DFT results

Formula, Symmetry, Functional, Result, lab value
chalcopyrite AlCuS₂, I4̄2d, r2SCAN+rVV10, density 3.54 g/cm³; energy above competing phases -54 meV/atom; cohesive energy 4.47 eV/atom, density 3.47 g/cm³ (chalcopyrite)
Ca2YI6, P2/m, r2SCAN+rVV10, density 4.37 g/cm³; energy above competing phases 33 meV/atom; cohesive energy 3.64 eV/atom; states at Fermi level 0.00 per eV per atom, -
orthorhombic FeS₃, Pnnm, GGA-PBE, density 4.00 g/cm³; energy above competing phases 109 meV/atom; cohesive energy 3.81 eV/atom; states at Fermi level 0.52 per eV per atom, -
rhombohedral Mg₂SSe, R3̄m, r²SCAN, density 3.48 g/cm³; energy above competing phases 19 meV/atom; cohesive energy 3.78 eV/atom, -
hexagonal GaPaPt₂, P6₃/mmc, r²SCAN, density 15.14 g/cm³; cohesive energy 6.15 eV/atom; states at Fermi level 0.68 per eV per atom, -
monoclinic B₂CsF₇, C2, GGA-PBE, density 2.66 g/cm³; energy above competing phases 6 meV/atom; cohesive energy 5.08 eV/atom, -
thortveitite-type Mn2P2O7, C2/m, r2SCAN+U, density 3.71 g/cm³, density 3.707 g/cm³
monoclinic Br₇CuLiNb, C2, r2SCAN+rVV10, density 4.45 g/cm³; energy above competing phases 12 meV/atom; cohesive energy 3.30 eV/atom, -
CsSr2Cl5, P4/mmm, r2SCAN+rVV10, density 2.33 g/cm³; energy above competing phases 182 meV/atom; cohesive energy 4.03 eV/atom, -
tetragonal BaFe₂Se₄, I4/m, r2SCAN+rVV10, density 5.31 g/cm³; cohesive energy 4.28 eV/atom, -
trigonal As₂Br₉K₃, P3̄m1, r2SCAN+rVV10, density 3.71 g/cm³; energy above competing phases 10 meV/atom; cohesive energy 2.72 eV/atom, -
Hg3CdTe4, P-43m, r²SCAN, density 7.17 g/cm³; energy above competing phases 3 meV/atom; cohesive energy 1.73 eV/atom; states at Fermi level 0.002 per eV per atom, -
monoclinic CdHg₄O₄, C2/m, r2SCAN+rVV10, density 10.82 g/cm³; energy above competing phases 24 meV/atom; cohesive energy 2.32 eV/atom, -
tetragonal CoH₅Sr₂, I4mm, r²SCAN, density 3.88 g/cm³; energy above competing phases 36 meV/atom; cohesive energy 3.03 eV/atom, -
KMoF4, P21/c, r2SCAN+U, density 3.73 g/cm³; energy above competing phases 0 meV/atom, -
orthorhombic BaGa₂Se₄, Cccm, r2SCAN+rVV10, density 4.91 g/cm³; energy above competing phases -39 meV/atom; cohesive energy 4.00 eV/atom, "density 4.78 g/cm³ (SrAl2Se4 type, directly measured density)"